Simulation summary

Task: estimate the r²SCAN result for HfTi2Bi (P21/m, No. 11).
Answer: lattice constant a 3.965 Å, lattice constant b 3.964 Å, lattice constant c 10.58 Å, density 9.827 g/cm³, mean distance to the nearest neighbour 2.882 Å and mean distance from Bi to its 9 nearest neighbours 2.963 Å

Task: estimate the r²SCAN result for a two-dimensional structure of Ti2ZrMoSe8.
Answer: lattice constant a 6.228 Å, lattice constant b 7.200 Å and height between the outermost atoms 3.151 Å

Task: estimate the r2SCAN+D3(BJ) result for a N-on-S substitution (N_S) (site 2 of 3) in Ta2PdS6 (C2/m, No. 12) (1 of 18 replaced).
Answer: lattice constant a 11.89 Å, lattice constant b 3.228 Å, lattice constant c 9.890 Å, mean distance from the doped site to its 3 nearest neighbours 2.024 Å and change in volume per atom -1.528 %

Task: estimate the HSE06 result for VTaO4 (C2/m, No. 12).
Answer: lattice constant a 12.59 Å, lattice constant b 3.830 Å and lattice constant c 6.647 Å

Q: What does PBEsol give for Ca2Pd3Sn2 (R3m, No. 160)?
A: The lattice constant a is 4.689 Å and the lattice constant c is 22.89 Å.

Q: What does r²SCAN give for Cs2VF4 (I4/mmm, No. 139) (remark: not the ground state)?
A: The lattice constant a is 4.261 Å and the lattice constant c is 14.74 Å.

Task: estimate the r²SCAN result for a Ba-on-Ra substitution (Ba_Ra) in RaSrHfSnO6 (F-43m, No. 216) (1 of 4 replaced).
Answer: lattice constant a 8.270 Å, mean distance from the doped site to its 12 nearest neighbours 2.905 Å and change in volume per atom -0.455 %

Q: What does PBEsol give for a vanadium-on-Ti substitution in Gd2Ti2O7 (gadolinium titanate) (Fd-3m, No. 227) (1 of 8 replaced)?
A: The lattice constant a is 10.11 Å, the mean distance from the doped site to its 6 nearest neighbours is 1.934 Å and the change in volume per atom is -0.349 %.

Q: What does PBEsol give for FeNi6 (Immm)?
A: The lattice constant a is 2.451 Å, the lattice constant b is 3.480 Å, the lattice constant c is 17.20 Å, the density is 9.238 g/cm³, the mean distance to the nearest neighbour is 2.446 Å and the mean distance from Ni to its 12 nearest neighbours is 2.455 Å.

Q: What does r²SCAN give for a Pb-on-Ti substitution (Pb_Ti) in TiAu2 (I4/mmm, No. 139) (1 of 9 replaced)?
A: The lattice constant a is 3.477 Å, the lattice constant c is 8.621 Å, the mean distance from the doped site to its 10 nearest neighbours is 2.909 Å and the change in volume per atom is 2.959 %.

Task: estimate the r²SCAN result for Hf2ZrVN4 (R3m, No. 160).
Answer: lattice constant a 3.169 Å, lattice constant c 30.38 Å, density 10.47 g/cm³, mean distance to the nearest neighbour 2.202 Å and shortest distance between two atoms 2.129 Å

Q: What does r²SCAN give for Fe2Pd3Ni3 (Pmmm, No. 47)?
A: The lattice constant a is 3.659 Å, the lattice constant b is 3.742 Å and the lattice constant c is 7.416 Å.